{"formula": "aqueous cleavage of the Si-Si bond of Si(NH2)3-SiH3 (a cluster model of silicon-rich nitride) by F⁻", "case": "associative pathway, 3 additional explicit waters, etchant concentration 1 mol/L", "xc": "r2SCAN-D4/SMD//B3LYP-D4", "remark": "this method missed its lab check; the change with temperature is unreliable", "log10 of the Eyring rate constant per bond (s⁻¹) at 80 °C and 1 M etchant": 3.1}
{"formula": "bixbyite In2O3", "case": "Ga incorporated on the In sublattice adjacent to Mo incorporated on the In sublattice (Ga_In–Mo_In), ground-state structure at each charge state q", "xc": "DFT-HSE06", "remark": "not checked against measurements", "change in defect formation energy at -1.5% volumetric strain under hydrostatic deformation, charge state +3, Fermi level at the VBM [meV]": -98, "change in defect formation energy at +1.5% volumetric strain under hydrostatic deformation, charge state +3, Fermi level at the VBM [meV]": 82, "ΔEf at -2% biaxial strain in the (001) plane, lowest-energy defect orientation, q = +3, EF = E_VBM [meV]": -57, "ΔEf at +2% biaxial strain in the (001) plane, lowest-energy defect orientation, q = +3, EF = E_VBM [meV]": 168, "formation energy at -1% strain under [110] uniaxial stress relative to the unstrained crystal, charge state +3, energetically most favourable orientation, Fermi level at the valence band maximum [meV]": -49, "formation energy at +1% strain under [110] uniaxial stress relative to the unstrained crystal, charge state +3, energetically most favourable orientation, Fermi level at the valence band maximum [meV]": -10}
{"formula": "an extra Bi atom in amorphous Ru50Zr50", "case": "relaxed from the largest voids, mean over sites", "xc": "DFT-r2SCAN", "remark": "a learned potential made the glass", "Bader effective charge of Bi at its stable site, positive for electron loss [e]": -0.79, "Bader volume of Bi at rest [Å³]": 26.5, "μ(Bi) at the equilibrium site [μB]": 0, "nearest-neighbor distance of Bi in the relaxed structure [Å]": 2.80}
{"formula": "amorphous 1:4:1 indium-gallium-zinc oxide", "case": "O atom (bonded to 3 Ga at 1.87 to 2.03 Å), quenched structure 8, no defects", "xc": "HSE06 on r2SCAN geometries", "remark": "such values missed their lab check; a learned potential made the glass", "¹⁷O quadrupolar coupling constant C_Q [MHz]": 6.05}
{"formula": "amorphous Ga2O3", "case": "O atom (bonded to 3 Ga; 2.83 Å from the defect) at an O vacancy holding two H (charge 0; as two H on metals; the missing O was bonded to 3 Ga; nearest metals Ga at 1.9 Å, Ga at 2.2 Å, Ga at 2.6 Å, Ga at 2.7 Å and Ga at 2.9 Å)", "xc": "DFT-r2SCAN", "remark": "not checked against measurements; a learned potential made the glass; with the core hole its sign may differ", "O 1s XPS binding energy shift (initial-state approximation) referenced to the mean of all O sites in the defect-free film [eV]": -0.15, "change in the atom's initial-state O 1s binding energy on introducing the defect [eV]": -0.16}
{"formula": "Cs single atom + V_S(top) + V_S(bottom), nearest pair, in free-standing 1T-HfS2 monolayer", "xc": "rev-vdW-DF2 on r2SCAN+rVV10 geometries", "remark": "not checked against measurements", "barrier to cross the sheet from its landing position [eV]": 3.45}
{"formula": "Ta substituted for one Ti atom 4.2 Å below the TiN(100) surface", "xc": "rev-vdW-DF2", "remark": "this method missed its lab check on pure metals; run without spin, though it may be magnetic", "reaction energy ΔE for host + Ta(s) → Ta-substituted host + Ti(s) [eV]": 1.58}
{"formula": "alpha-Al2O3", "sg": "No. 167", "case": "Li incorporated on the Al sublattice (Li_Al), N↑ − N↓ equivalent to 1 μB at q = +1 and 0 μB at q = 0", "xc": "DD-r2SCAN", "remark": "such barriers missed their lab check, and real ones can be far lower", "Marcus barrier for hole capture in charge state 0 [eV]": 0.01}
{"formula": "wurtzite AlN", "sg": "P63mc", "case": "Y on Al's site next to Zr on Al's site, charge -1, spin 1, about Cs symmetry, nucleus: Al with 4 N at 1.86 to 1.94 Å, 3.31 Å from the atom with the most spin", "xc": "r2SCAN on HSE06 geometries", "remark": "sensitive to the k-mesh", "²⁷Al CQ [MHz]": 5.60, "spin-up minus spin-down electron count in the atom's Voronoi cell [electrons]": 0.007}
{"formula": "monoclinic P21/c HfO2 with 18.8% cation-site Eu doping and 4.69% of O sites vacant for charge compensation", "case": "zero pressure, one Hf26Eu6O61 SQS", "xc": "DFT-r2SCAN", "remark": "not checked against measurements; the polar phase is strongly distorted; a more distorted form of the stress-free polar phase is lower", "energy relative to the polar orthorhombic Pca2_1 phase [meV per formula unit]": -42.7}
{"formula": "ligand substitution [Mo(H2O)6]³⁺ + C2H4NO2⁻ → [Mo(C2H4NO2)(H2O)4]²⁺ + 2 H2O in water", "case": "ligand, in any protonation state: glycinate", "xc": "PBE0-D3(BJ)/SMD//B3LYP-D4 with no outer waters", "remark": "the same calculation in ωB97M-V/SMD missed its lab check; the method's mean absolute error on like measurements is 10.0 log units", "log10 of the stability constant at 25 °C": 22.7}
{"formula": "amorphous Ga-Zn oxide (Ga:Zn = 5:1)", "case": "O atom (bonded to 3 Ga; 2.78 Å from the defect) at an O vacancy holding one H (charge -1; as H on metal; the missing O was bonded to 3 Ga; nearest metals Ga at 1.5 Å, Ga at 1.5 Å, Ga at 1.8 Å, Ga at 3.3 Å and Ga at 3.5 Å)", "xc": "HSE06 on r2SCAN geometries", "remark": "such values missed their lab check; a learned potential made the glass; metals trap two of the electrons", "¹⁷O quadrupolar coupling constant C_Q [MHz]": 4.76}
{"formula": "amorphous Si3N4 with NH2 and NH surface densities of 4.3 and 4.3 nm⁻²", "case": "etch step (*N)SiF3 + HCl(g) → *NH + SiClF3(g) (HCl breaking the last Si-N back bond; once the site has reacted with 2 HF), at the silicon atom originally bound to fluorine at 1.58, 1.58 and 1.58 Å and to nitrogen at 1.67 Å, with the 1.67 Å bond being cleaved, 1.16 nm² slab model", "xc": "r2SCAN+rVV10", "remark": "a proton is already shared or passed in the adsorbed state; one patch of a glass that a learned potential made; one site of one small amorphous model; the surface is metastable, as it has a lower form", "ZPE correction to Ea (adsorbed state → TS) [eV]": -0.04, "ΔE_ZPE of adsorption into the pre-reaction state [eV]": 0.18}
{"formula": "amorphous In-Ga oxide (In:Ga = 1:2)", "case": "In atom (bonded to 6 O at 2.08 to 2.33 Å), defect-free, quenched sample 3", "xc": "HSE06 on r2SCAN geometries", "remark": "such values missed their lab check, which had only other elements; a learned potential made the glass; the sign means little, as η is near 1", "C_Q(¹¹⁵In) [MHz]": 258}
{"formula": "perovskite BaZrO3 with 1 Zr vacancy and 2 O vacancies in 8 formula units", "case": "lowest arrangement found, stress-free, space group Pm, pseudocubic axes a ≤ b ≤ c", "xc": "r2SCAN+rVV10", "remark": "this method missed its lab check; the cell is polar, so this may be a frozen ferroelectric's response", "soft TO mode frequency for E ∥ a [1/cm]": 62, "soft phonon frequency for polarization along b [1/cm]": 53, "ω_soft (E ∥ c) [1/cm]": 141, "soft-mode fraction of the ionic dielectric constant along a": 0.22, "Δε_soft/ε_ion along b": 0.13, "soft-mode fraction of the ionic dielectric tensor component ε_ion,cc": 0.15}
{"formula": "monoclinic HfO2", "sg": "No. 14", "case": "C incorporated on the O sublattice adjacent to Ta incorporated on the Hf sublattice (C_O–Ta_Hf), charge 0, spin 1/2, on the O site with 4 Hf at a mean 2.20 Å, about C1 symmetry, nucleus: O with 4 Hf at 2.14 to 2.23 Å, 2.75 Å from the atom with the most spin", "xc": "PBEsol on HSE06 geometries", "remark": "this charge is never the stable one", "isotropic ¹⁷O hyperfine constant A_iso [MHz]": -4.23, "anisotropic ¹⁷O hyperfine coupling constant b (A∥ = a + 2b) [MHz]": -3.74, "¹⁷O quadrupole coupling constant [MHz]": -0.63, "spin-up minus spin-down electron count in the atom's Voronoi cell [electrons]": 0.024}
{"formula": "an intermediate of the gas-phase ligand exchange TaI5 + TiCl4 → TaClI4 + TiCl3I", "case": "singlet, with both the old and the new bonds", "xc": "PW6B95-D3(BJ)//ωB97X-D3(BJ)", "remark": "not checked against measurements", "ΔH(298 K) relative to separated reactants [kJ mol⁻¹]": -52.5}
{"formula": "amorphous Ga-Zn oxide (Ga:Zn = 1:2)", "case": "O atom (bonded to 1 Ga and 2 Zn; 3.94 Å from the defect) at an O vacancy holding two H (charge 0; as two H on metals; the missing O was bonded to 1 Ga and 3 Zn; nearest metals Ga at 1.8 Å, Zn at 2.1 Å, Zn at 2.2 Å, Zn at 3.1 Å and Zn at 3.2 Å)", "xc": "DFT-r2SCAN", "remark": "such values missed their lab check; a learned potential made the glass; includes a lasting rearrangement of the glass", "¹⁷O quadrupolar coupling constant C_Q [MHz]": 4.14, "ηQ": 0.46}
{"formula": "tetragonal (P42/nmc) HfO2 with K on 6.25% of the cation sites and compensating vacancies on 4.69% of the O sites", "case": "stress-free, one quasi-random Hf30K2O61 cell", "xc": "DFT-r2SCAN", "remark": "not checked against measurements; the tetragonal cell is distorted, and is tetragonal only on average", "shortest pseudocubic lattice parameter [Å]": 5.109, "bpc (apc ≤ bpc ≤ cpc) [Å]": 5.113, "longest pseudocubic lattice constant [Å]": 5.156}
{"formula": "4H-SiC", "case": "Al incorporated on the Si sublattice adjacent to Mg incorporated on the Si sublattice (Al_Si–Mg_Si), 4H polytype, charge 0, spin 3/2, on the hexagonal site of Si and the quasi-cubic site of Si, about Cs symmetry, nucleus: Al with 4 C at 1.96 to 1.99 Å, part of the defect, 1.96 Å from the atom with the most spin", "xc": "DD-PBE0 on HSE06 geometries", "remark": "the isotropic part lacks core polarization", "a_iso(²⁷Al) [MHz]": -8.33, "²⁷Al anisotropic hyperfine constant b (A∥ = a + 2b) [MHz]": 1.11}
{"formula": "Sc on Se's site in free-standing monolayer 2H-WSe2", "xc": "r2SCAN+rVV10", "remark": "such values missed their lab check", "(0/1+) thermodynamic transition level above the valence band edge [eV]": 0.22, "(0/1+) thermodynamic transition level below the conduction band edge [eV]": 1.48, "CTL (+1/0) w.r.t. vacuum [eV]": -5.12, "(1-/0) thermodynamic transition level above the valence band edge [eV]": 1.30, "(1-/0) thermodynamic transition level below the conduction band edge [eV]": 0.40, "CTL (0/-1) w.r.t. vacuum [eV]": -4.05}
{"formula": "As dangling bond (back-bonded to two Ga and one Al) near the Al2O3/As-terminated GaAs(001) interface", "case": "1.0 Å into the GaAs from interface 2, the lower As-terminated (001) face of GaAs against Al2O3, total charge +1, reaction: among the atoms of As-H, a step that breaks As-H and forms As-H and As-As", "xc": "HISS", "remark": "one path at one site in one model; a more direct path may be much lower; not checked against measurements", "activation energy of the forward reaction [eV]": 1.27}
{"formula": "adsorbed SiH(CH3)3 on Mo(110) with preadsorbed F at 10.7 atoms/nm²", "case": "slab area 1.12 × 10⁻¹⁴ cm² per cell", "xc": "RPBE//rev-vdW-DF2", "remark": "the same calculation in rev-vdW-DF2 missed its lab check on clean surfaces; the layer rearranges into a higher form than its reference, and a lower one may exist; the layer has a lower arrangement that the search missed", "adsorption energy (negative values indicate binding) [eV]": -0.30}
{"formula": "the fourth transition state in the aqueous cleavage of the Si-O bond of SiF3-OHf(OH)3 (a cluster model of a silicate of Hf) by HF", "case": "3 further explicit waters, etchant at 1 mol/L, associative path; at this point: H transfer", "xc": "B3LYP-D4/C-PCM", "Si–O distance to the leaving group [Å]": 1.825, "modulus of the imaginary frequency ωi [1/cm]": 500}